Calculated properties

1. ZnTe (P6422), Cr substituting for Zn, 1 in 12: DFT (LDA) net spin magnetic moment per cell 4 Bohr magnetons, maximum local spin moment 4.139 Bohr magnetons